clean RuAl(110) surface, surface Al atom (bonded to 6 Ru and 3 Al, and to 2 C and Co of the adsorbate; 0.2 Å below the adsorbate-free surface's top heavy atom) beside intact adsorbed CoCp(CO)2, coverage 1.00 × 10¹⁴ cm⁻² / r²SCAN ΔSCF on r²SCAN+rVV10 geometries (remark: its lab check passed, but had no case like this; its calibration, in a metal, may not carry over) / aluminum 2p3/2 electron binding energy below the Fermi level after calibration against a single experimental peak 72.30 eV
bare (0001) face of ruthenium, reaction [C2H5S]* + Ru(EtCp)2 → EtCp* + [C2H5S]Ru(EtCp) (Ru(EtCp)2 = bis(ethylcyclopentadienyl)ruthenium) at a full inhibitor layer of ethanethiol (bound by EtSH → C2H5S* + ½ H2; 6.3 per nm²), less one molecule per cell,, A = 1.57 nm², P = 10 Pa / transition-state theory on rev-vdW-DF2//r²SCAN+rVV10 (remark: not checked against measurements; from a constrained structure, not a true saddle; with estimated vibrations) / decadic logarithm of the rate coefficient in s⁻¹ for reaction out of the adsorbed state at 250 °C -36.1
Pca2_1 HfO2:(Gd,Si) with 6.25% Gd and 3.12% Si on the cation sublattice and 1.56% charge-compensating V_O on the O sublattice, zero stress, single Hf29Gd2SiO63 SQS, homogeneous polarization switching via Pbcm, O ions crossing the cation planes / r²SCAN+rVV10 (remark: not checked against measurements) / ferroelectric switching barrier 147.3 meV per formula unit / ΔE(reversed − initial), same dopant site occupancy 12.9 meV per formula unit / Ps = ΔP/2 along the c axis 70.7 μC/cm2
amorphous Al2O3 with 7.2 OH groups/nm², Si atom (bonded to 2 Cl, and to O of the surface) of intact adsorbed SiCl2, coverage 0.90 × 10¹⁴ cm⁻² / r²SCAN on r²SCAN+rVV10 geometries (remark: one small patch, and a learned potential made the glass; the surface is metastable, as it has a lower form; at best metastable, as a reacted form is lower; a bond of the surface opens) / Si Bader charge (ground state) 1.58 e / q_Bader(Si) with the core hole (hole charge included) 1.55 e / core-hole-induced increase in the adsorbate's Bader electron count (overestimates CT) 0.29